Calculated properties

Q: What does vdW-DF2 give for LiSr2CuO4 (space group P4/mmm, tetragonal) (remark: doubtful)?
A: The theoretical max. energy gap near EF is 0.757 eV.

Task: estimate the rev-vdW-DF2 result for Mg substituting for Ca (8-fold site) in Ca2Ir2GaSi (space group P4mm) (1 in 8) (remark: doubtful: it includes the strain energy of another functional's geometry).
Answer: ΔE_sub 0.80 eV

Task: estimate the PBEsol result for the (100) face of magnesium metatitanate (MgTiO3) (space group P-1, triclinic) (5.0 Å thin film).
Answer: theoretical Eg 3.56 eV
Experimentally, bulk MgTiO3 (geikielite, R-3) has a band gap of 3.7 eV.

Q: What does rVV10 give for AgHg2InS4 (space group I-42m, tetragonal) (remark: doubtful: it includes the strain energy of another functional's geometry)?
A: The E_f is -0.34 eV per atom.

Task: estimate the PBEsol result for a (101)-oriented Ti5AlPb2 surface (space group I4/mcm, tetragonal) (11.6 Å thin film).
Answer: electronic DOS in a window of about ±0.2 eV centered on the Fermi energy 1.298 states/eV per atom

Task: estimate the evGW0@r²SCAN result for RbLiCl2 (space group P4/nmm, tetragonal).
Answer: theoretical max. energy gap near EF 7.996 eV and theoretical ε(lowest unoccupied) − ε(highest occupied) 7.996 eV

Task: estimate the DD-r²SCANH result for a neutral Si interstitial in BaUSi2O8 (space group Cmcm) (24-atom cell) (remark: doubtful: differences from other cells or methods may come from unequal k-meshes, smearings or other settings).
Answer: maximum atom-resolved spin moment 0.757 μB

Q: What does HSE06 give for Cd6SSe4Te (space group C2, monoclinic)?
A: The theoretical Eg is 1.46 eV.

Q: What does rev-vdW-DF2 give for a (100)-oriented HfTi4C5 surface (space group C2/m, monoclinic) (8.9 Å thin film)?
A: The work function Φ is 4.24 eV.

Task: estimate the HSE06 result for a neutral Sc vacancy defect (4-fold site) in Sc5Se4 (space group I4/m, tetragonal) (27-site supercell, μ_Sc at the Sc-rich limit) (remark: doubtful: it includes the strain energy of another functional's geometry).
Answer: E_f 0.60 eV

Task: estimate the PBEsol+DMFT result for potassium ferrite (KFeO2) (space group I-42d, tetragonal).
Answer: largest long-lived d-shell local moment in the paramagnetic state 4.639 μB and highest instantaneous on-site magnetic moment of the d electrons 4.672 μB

Q: What does PBEsol give for In5SnSbAs2Te (space group P1, triclinic)?
A: The atomic volume is 32.4 A^3/atom.